Simulation summary

Al4Se3S (P3m1), -0.5% uniaxial strain along [11-20]; PBE+D3(BJ); ΔE vs. the undeformed cell 0.182 meV atom⁻¹; σ (uniaxial, tension positive) -0.450 GPa
TiMo3CN3 (P3m1), -2.25% biaxial strain in the (11-20) plane; r²SCAN (remark: doubtful); ΔE vs. the undeformed cell 24.11 meV atom⁻¹
monoclinic SiGe (Cc, no. 9), -3% equibiaxial strain in (010); Tersoff (force field); ΔE vs. the undeformed cell 24.10 meV atom⁻¹; mean biaxial stress (tension positive) -6.284 GPa
tetragonal BAlN2 (P-4m2, no. 115), -0.5% equibiaxial strain in (001); PBE+D3(BJ); ΔE vs. the undeformed cell 0.680 meV atom⁻¹; mean biaxial stress (tension positive) -2.514 GPa
rhombohedral Li2SbNbO6 (R-3, no. 148), ε_[0001] = -0.75%, uniaxial; PBE; ΔE vs. the undeformed cell 0.306 meV atom⁻¹; σ (uniaxial, tension positive) -1.151 GPa
monoclinic Na2H2OS (Pm, no. 6), ε_[001] = -0.8%, uniaxial; LDA; ΔE vs. the undeformed cell 0.062 meV atom⁻¹; σ (uniaxial, tension positive) -0.156 GPa
AlGa2N3 (Cmc21), +3.6% uniaxial strain along [010]; PBEsol; ΔE vs. the undeformed cell 12.92 meV atom⁻¹; σ (uniaxial, tension positive) 10.59 GPa
wurtzite GaP (P63mc), +0.8% biaxial strain in the (10-10) plane; GFN1-xTB (tight binding); ΔE vs. the undeformed cell 1.257 meV atom⁻¹; mean biaxial stress (tension positive) 1.114 GPa
hexagonal YLaCl6 (P-6, no. 174), +3% equibiaxial strain in (0001); PBE; ΔE vs. the undeformed cell 3.944 meV atom⁻¹; mean biaxial stress (tension positive) 0.744 GPa
tetragonal Sr3ZrTi2O9 (P4/mmm, no. 123), +1.5% equibiaxial strain in (001); PBE; ΔE vs. the undeformed cell 5.769 meV atom⁻¹; mean biaxial stress (tension positive) 4.849 GPa
CdAs2 (I4122), +3% biaxial strain in the (001) plane; PBEsol; ΔE vs. the undeformed cell 7.991 meV atom⁻¹; mean biaxial stress (tension positive) 1.753 GPa
monoclinic HfZrO4 (P2_1, no. 4), -1.5% equibiaxial strain in (010); PBEsol; ΔE vs. the undeformed cell 7.889 meV atom⁻¹; mean biaxial stress (tension positive) -7.420 GPa
monoclinic Si4GeC3 (Cm, no. 8), ε_[010] = +0.75%, uniaxial; MACE-MPA-0 (machine-learned potential); ΔE vs. the undeformed cell 0.471 meV atom⁻¹; σ (uniaxial, tension positive) 1.571 GPa
tetragonal In3AsSb2 (I-4m2, no. 119), ε_biax = +2.25% in the (001) plane, all other strains zero; PBEsol; ΔE vs. the undeformed cell 9.819 meV atom⁻¹; mean biaxial stress (tension positive) 2.060 GPa
rhombohedral In2GaAlO6 (R3, no. 146), +1.5% [11-20]/[1-100] shear strain; SevenNet-0 (machine-learned potential); ΔE vs. the undeformed cell 0.599 meV atom⁻¹; shear stress τ 1.140 GPa
cubic perovskite BaZrO3, -2% equibiaxial strain in (111); PBEsol; ΔE vs. the undeformed cell 11.53 meV atom⁻¹; mean biaxial stress (tension positive) -6.436 GPa
hexagonal La2VMoN4 (P-6m2, no. 187), +2% equibiaxial strain in (0001); PET-MAD-S 1.6 (machine-learned potential); ΔE vs. the undeformed cell 9.353 meV atom⁻¹; mean biaxial stress (tension positive) 5.718 GPa
monoclinic In4GaAlP6 (Pm, no. 6), ε_[100] = -3%, uniaxial; PBE; ΔE vs. the undeformed cell 6.575 meV atom⁻¹; σ (uniaxial, tension positive) -2.817 GPa
orthorhombic ScCuOTe (Pmm2, no. 25), +2% equibiaxial strain in (001); PBEsol; ΔE vs. the undeformed cell 8.522 meV atom⁻¹; mean biaxial stress (tension positive) 3.875 GPa
tetragonal MnFePt2 (I-4m2, no. 119), ε_[001] = -1%, uniaxial; MACE-MPA-0 (machine-learned potential); ΔE vs. the undeformed cell 0.741 meV atom⁻¹; σ (uniaxial, tension positive) -1.640 GPa
monoclinic Zn2Al5 (C2/m, no. 12), +3% equibiaxial strain in (001); PBE (remark: doubtful); ΔE vs. the undeformed cell 10.76 meV atom⁻¹
CdZn3S2Te2 (Cmm2), +1% uniaxial strain along [001]; Stillinger-Weber (force field); ΔE vs. the undeformed cell 0.460 meV atom⁻¹; σ (uniaxial, tension positive) 0.584 GPa
monoclinic Sc7AlN8 (C2/m, no. 12), ε_[010] = +1%, uniaxial; MACE-MPA-0 (machine-learned potential); ΔE vs. the undeformed cell 1.266 meV atom⁻¹; σ (uniaxial, tension positive) 3.627 GPa
cristobalite-type BPO4, +0.8% equibiaxial strain in (001); PBEsol; ΔE vs. the undeformed cell 0.107 meV atom⁻¹; mean biaxial stress (tension positive) 0.659 GPa